Calculated properties

C3Si5 (space group P-4m2); GGA-PBEsol; density of states within about 0.2 eV of the Fermi level: 0.205 states/eV per atom
NiAs-type palladium antimonide; WC; density of states within about 0.2 eV of the Fermi level: 0.466 states/eV per atom; mean Fermi velocity: 7.609 10⁵ m/s